Computed values

We ran HSE06 on LaMoN₃ (Pm) and found that its calculated minimum direct band gap is 1.85 eV and its calculated band gap with SOC is 0.96 eV.
When HfS₆Te₂ (C2/m) is calculated with HSE06, the calculated minimum direct band gap is 1.56 eV, the calculated band gap with SOC is 1.32 eV and the calculated lowest direct bandgap including spin-orbit interaction is 1.41 eV.
When CoMgO₁₂P₄ (C2/c) is calculated with HSE06, the calculated minimum direct band gap is 4.97 eV.
We ran HSE06 on Cs₃S₄U (P2/c) and found that its calculated minimum direct band gap is 2.47 eV.
We ran r²SCAN+rVV10 on Br₃I₃K₈O (R3̄m) and found that its calculated minimum direct band gap is 2.34 eV and its calculated band gap with SOC is 2.34 eV.
We ran HSE06 on AuBr₆Cs₂Ni (I4/mmm) and found that its calculated minimum direct band gap is 1.03 eV and its calculated band gap with SOC is 0.99 eV.
When AsHSi (Pm) is calculated with HSE06, the calculated minimum direct band gap is 2.50 eV and the calculated band gap with SOC is 2.20 eV.
When In₅La₃O₁₂ (Ia3̄d) is calculated with r2SCAN, the calculated minimum direct band gap is 2.73 eV.
When K2OsBr2Cl4 (C2/m) is calculated with HSE06, the calculated minimum direct band gap is 1.51 eV.
When C₆H₆F₄N₄O₈ (P2₁/c) is calculated with r²SCAN+rVV10, the calculated minimum direct band gap is 4.39 eV.
We ran HSE06 on Br₇FeZr (Pc) and found that its calculated minimum direct band gap is 2.75 eV.
We ran HSE06 on I₄LaNa (P2/m) and found that its calculated minimum direct band gap is 3.33 eV, its calculated band gap with SOC is 3.04 eV and its calculated lowest direct bandgap including spin-orbit interaction is 3.04 eV.
When Li2CaPaSe4 (I-4m2) is calculated with HSE06, the calculated minimum direct band gap is 2.01 eV.
When rubidium hexafluorotitanate(IV) (P6₃mc) is calculated with HSE06, the calculated minimum direct band gap is 7.26 eV and the calculated band gap with SOC is 7.25 eV.
When YFO (C2/m) is calculated with HSE06, the calculated minimum direct band gap is 3.20 eV. As measured, YFeO3 (Pnma) has a band gap of 2.6 eV (n-type electrode).
When Cl₆FeK₂Mn (I4/m) is calculated with HSE06, the calculated minimum direct band gap is 3.72 eV.
We ran r2SCAN on DyHo₂N₄Y (P2/m) (remark: 4f levels left out) and found that its calculated minimum direct band gap is 0.44 eV.
When BaCu6Ge2S8 (Pbcm) is calculated with r2SCAN, the calculated minimum direct band gap is 1.19 eV.
When FeNaO₄Rb₂ (C2) is calculated with r²SCAN+U, the calculated minimum direct band gap is 0.91 eV.
When CrGa₂NiO₆ (C2/c) is calculated with HSE06, the calculated minimum direct band gap is 1.38 eV.
We ran HSE06 on InGaUCl6 (P-31c) and found that its calculated minimum direct band gap is 2.51 eV.
When Br₆InNaNp (P3̄1c) is calculated with HSE06, the calculated minimum direct band gap is 1.64 eV.
When Cl₄Cu₂RbTl (I222) is calculated with HSE06, the calculated minimum direct band gap is 4.25 eV, the calculated band gap with SOC is 3.44 eV and the calculated lowest direct bandgap including spin-orbit interaction is 3.47 eV.
We ran HSE06 on Au₃Bi₄Ce₃ (I4̄3d) and found that its calculated minimum direct band gap is 0.83 eV.
We ran r2SCAN on AgGdSSe (P2₁) and found that its calculated minimum direct band gap is 1.45 eV.
We ran HSE06 on BLi₂S₄Sb (Pmn2₁) and found that its calculated minimum direct band gap is 2.27 eV, its calculated band gap with SOC is 1.77 eV and its calculated lowest direct bandgap including spin-orbit interaction is 2.13 eV.
We ran HSE06 on AcO₂SSc (P4mm) and found that its calculated minimum direct band gap is 4.87 eV, its calculated band gap with SOC is 4.35 eV and its calculated lowest direct bandgap including spin-orbit interaction is 4.72 eV.
We ran r²SCAN+rVV10 on NpSc₃Se₈Tl₃ (R3̄m) and found that its calculated minimum direct band gap is 0.71 eV.
When Br₅CdKMn (C2/c) is calculated with HSE06, the calculated minimum direct band gap is 3.84 eV.
When Sr2Ca2P2O (I4/mmm) is calculated with GW (G0W0@r²SCAN), the calculated minimum direct band gap is 2.43 eV, the quasiparticle renormalization factor Z at the VBM is 0.76, the QP weight at the CBM is 0.79, the calculated band gap with SOC is 2.40 eV and the calculated lowest direct bandgap including spin-orbit interaction is 2.40 eV.
When S₄SnSr₂ (Cmmm) is calculated with HSE06, the calculated minimum direct band gap is 1.84 eV, the calculated band gap with SOC is 1.83 eV and the calculated lowest direct bandgap including spin-orbit interaction is 1.83 eV.
When AgGaO₆Se₂ (Pnma) is calculated with HSE06, the calculated minimum direct band gap is 4.87 eV, the calculated band gap with SOC is 4.77 eV and the calculated lowest direct bandgap including spin-orbit interaction is 4.77 eV.